Computed values

| formula | space group | system | theory | result |
|---|---|---|---|---|
| A15 Cr3Rh | #223 | +4.5% shear strain between [110] and [001] | r2SCAN | density of states within about 0.2 eV of the Fermi energy 1.502 states/eV per atom; ΔE vs. the undeformed cell 6.108 meV/atom; stress in shear 3.462 GPa |
| CaPdSn2 intermetallic | #63 | - | PBEsol | density of states within about 0.2 eV of the Fermi energy 0.406 states/eV per atom |
| Mn2Sn intermetallic | #189 | spins alternating (0001) planes | PBEsol | density of states within about 0.2 eV of the Fermi energy 0.926 states/eV per atom; degree of spin polarisation around E_F 28.13 %; highest spin magnetic moment among all atomic sites 3.168 μB; energy relative to the FM-initialized state 15.07 meV per Mn atom |
| B8 AlAs | - | -2% biaxial strain in the (0001) plane | HSE06 | density of states within about 0.2 eV of the Fermi energy 0.165 states/eV per atom; mean Fermi speed 6.696 10⁵ m/s; average in-plane normal stress (+ tensile, − compressive) -3.816 GPa |
| Nb3Mo3PbGe | R3 | +1% uniaxial strain along [0001] | PBEsol | density of states within about 0.2 eV of the Fermi energy 0.442 states/eV per atom; ΔE vs. the undeformed cell 1.154 meV/atom; σ (uniaxial, tension positive) 2.170 GPa |
| ScNi4Cu | F-43m | - | OFR2 | density of states within about 0.2 eV of the Fermi energy 1.033 states/eV per atom |
| MnPt3Co2 intermetallic | #25 | - | r2SCAN | density of states within about 0.2 eV of the Fermi energy 0.543 states/eV per atom; degree of spin polarisation around E_F -49.76 %; highest spin magnetic moment among all atomic sites 3.845 μB |
| Ir3Co intermetallic | #139 | -1% uniaxial strain along [001] | OFR2 | density of states within about 0.2 eV of the Fermi energy 1.112 states/eV per atom; mean Fermi speed 4.334 10⁵ m/s; degree of spin polarisation around E_F 1.69 %; highest spin magnetic moment among all atomic sites 1.397 μB |
| Rh4Ru intermetallic | #166 | - | BEEF-vdW | density of states within about 0.2 eV of the Fermi energy 1.199 states/eV per atom |
| TaNbRu3Co3 intermetallic | #115 | - | PBEsol | density of states within about 0.2 eV of the Fermi energy 1.104 states/eV per atom |
| Sc3Cd2In | P4/mmm | +1.2% biaxial strain in the (100) plane | PBEsol | density of states within about 0.2 eV of the Fermi energy 1.003 states/eV per atom; ΔE vs. the undeformed cell 0.966 meV/atom; average in-plane normal stress (+ tensile, − compressive) 0.667 GPa |
| V5Se2S2 | #12 | +1.2% biaxial strain in the (001) plane | TASK | density of states within about 0.2 eV of the Fermi energy 0.638 states/eV per atom |